Calculated properties

Compound  Case  Method  Remark  Average QTAIM charge of the Si atoms directly bonded to it before the impulse [e]
silicon (100) (clean p(2×2) asymmetric-dimer starting surface, HCl uptake 6.8 nm⁻²)  recoil ejection of H from the surface, H bonded to 1 surface Si atom and 1.87 Å lower than the highest atom, initial velocity along the outward normal, 1.18 nm² supercell, T = 0 K  DFT-r2SCAN  Bader's method divides the host's own bonds unreliably  0.64